Simulation summary

PBEsol gives the band of the Si-O stretch of OH bonded to Hf and Si (2 modes per cell) at the reacting site after the step O-H* + HfCl4 → O-HfCl3* + HCl on α-quartz SiO2(10-10) (7.6 vicinal silanols nm⁻²) (supercell cross-section 1.3 nm²) (remark: not checked against measurements; the product may have lower forms) an infrared intensity (per cell, field normal to the surface) of 42 km/mol.